Computed values

rev-vdW-DF2 run on In3GaSe4 (space group Pm), Sn substituting for In (site 1 of 3), 8.33% Sn finished: calculated gap between filled and empty levels = 0.000 eV
PBE run on In3As2Sb (space group Pm), Cd substituting for In (site 3 of 6), 1 in 12 finished: calculated gap between filled and empty levels = 0.000 eV
r²SCAN+D3(BJ) run on trigonal SbTe (space group P-3m1) (remark: doubtful) finished: calculated gap between filled and empty levels = 0.016 eV
PBE run on trigonal Cd3SSeTe (space group P3m1), neutral interstitial Cd (Cd_i), 36-atom cell finished: calculated gap between filled and empty levels = 0.020 eV
SCAN run on GeSi3 (space group P3m1), P substituting for Si (site 6 of 9), 2.78% P (remark: doubtful: the moment doesn't fit the electron count, so bands are partly filled on this k-mesh) finished: calculated gap between filled and empty levels = 0.000 eV
r2SCAN run on wurtzite InAs (space group P63mc), Si substituting for In, 25% Si finished: calculated gap between filled and empty levels = 0.000 eV
WC run on SrBiS2F, As-for-S substitution (As_S) (4-fold site) in a sheet, 12.5% As finished: calculated gap between filled and empty levels = 0.000 eV
r2SCAN run on trigonal In4Ga2As5Sb (space group P3m1) finished: calculated gap between filled and empty levels = 0.000 eV
PBE run on orthorhombic TiWAs2 (titanium tungsten arsenide) (space group Imm2), under +1% of biaxial strain in the (010) plane ({100} on the underlying tetragonal axes) finished: calculated gap between filled and empty levels = 0.000 eV
LDA run on orthorhombic SnSi5 (tin silicide) (space group Fmm2), neutral Sn-site vacancy (V_Sn) (site 1 of 2), 36-atom cell (remark: doubtful) finished: calculated gap between filled and empty levels = 0.000 eV
PBEsol run on orthorhombic LiZnSb (lithium zinc antimonide) (space group Cmc2_1), In-for-Zn substitution (In_Zn), 1 in 8 finished: calculated gap between filled and empty levels = 0.000 eV
PBE+D3(BJ) run on monoclinic BiSb3Te6 (space group Cm), neutral O interstitial (O_i), 30-atom cell finished: calculated gap between filled and empty levels = 0.179 eV
PBEsol+D3(BJ) run on monoclinic ordered In0.875Ga0.125As (space group Pm) finished: calculated gap between filled and empty levels = 0.019 eV
r²SCAN+D3(BJ) run on rhombohedral ordered Sn0.125Si0.875C (space group R3m), B-for-C substitution (B_C) (site 7 of 8), 12.5% B finished: calculated gap between filled and empty levels = 0.000 eV
PBEsol run on BaNiSe2 (space group R-3m), As substituting for Se, 1 in 16 (remark: doubtful: the moment doesn't fit the electron count, so bands are partly filled on this k-mesh) finished: calculated gap between filled and empty levels = 0.000 eV
PBE run on rhombohedral Co3IrSi4 (cobalt iridium silicide) (space group R3), Sb-for-Si substitution (Sb_Si) (next to 6 Co, 1 Ir and 6 Si), 1 in 16 finished: calculated gap between filled and empty levels = 0.000 eV
HSE06 run on orthorhombic ordered SnS1.5Te0.5 (space group Ima2), Sb-for-Sn substitution (Sb_Sn) (next to 4 S and 2 Te), 1 in 8 (remark: doubtful: the step to a band edge, which was taken from another method's bands, may not hold here) finished: calculated gap between filled and empty levels = 0.000 eV
PBEsol run on trigonal ordered In0.25Ga0.5Al0.25As (space group P3m1), neutral As-site vacancy (V_As) (next to 3 Ga and 1 In), 32-atom cell finished: calculated gap between filled and empty levels = 0.000 eV
optB88-vdW run on trigonal ordered MoS1.5Se0.5 (space group P3m1), neutral interstitial Mo (Mo_i), 24-atom cell (remark: doubtful: the moment doesn't fit the electron count, so bands are partly filled on this k-mesh) finished: calculated gap between filled and empty levels = 0.000 eV
PBE run on Hg4ZnTe5 (space group Cm), neutral Te vacancy (site 2 of 5), 30-atom cell finished: calculated gap between filled and empty levels = 0.000 eV
LDA run on Hf9Si9C16P2 (space group Cm), middle pair finished: calculated gap between filled and empty levels = 0.032 eV
PBEsol run on Hf2ZrS3Se3 (space group P3m1) finished: calculated gap between filled and empty levels = 0.000 eV
rev-vdW-DF2 run on triclinic ordered SnS1.25Se0.75 (space group P1), Sb-for-Se substitution (Sb_Se) (site 1 of 3), 1 in 6 finished: calculated gap between filled and empty levels = 0.000 eV
PBE0 run on cubic AlAs, neutral Al antisite on the As site (Al_As), 54-atom cell finished: calculated gap between filled and empty levels = 0.902 eV, largest spin moment on one atom = 0.170 μB
PBEsol run on In2GaPAs2 (space group Imm2), Cd substituting for In (next to 4 As), 1 in 10 finished: calculated gap between filled and empty levels = 0.000 eV
PBEsol run on rhombohedral SbFeO3 (space group R3m), neutral Sb-site vacancy (V_Sb), 30-atom cell (remark: doubtful) finished: calculated gap between filled and empty levels = 0.000 eV
PBEsol run on Sc4AlN5 (space group R-3m), O substituting for N (site 3 of 3), 1 in 20 finished: calculated gap between filled and empty levels = 0.000 eV
PBEsol run on trigonal Sn5SiGe6 (space group P3m1), Sb-for-Ge substitution (Sb_Ge) (site 1 of 6), 5.56% Sb finished: calculated gap between filled and empty levels = 0.000 eV
AM05 run on hexagonal ordered Sr3Al0.5Ga0.5N3 (space group P-6), Si-for-N substitution (Si_N) (next to 1 Ga), 1 in 12 finished: calculated gap between filled and empty levels = 0.000 eV
HSE06 run on In2AsSb (space group P3m1) finished: calculated gap between filled and empty levels = 0.195 eV
PBEsol run on triclinic In7P5As2 (space group P1), neutral In antisite on the P site (In_P) (site 3 of 3), 28-atom cell finished: calculated gap between filled and empty levels = 0.000 eV
PBEsol run on Na14Mn2O9 (space group P-3) finished: calculated gap between filled and empty levels = 0.000 eV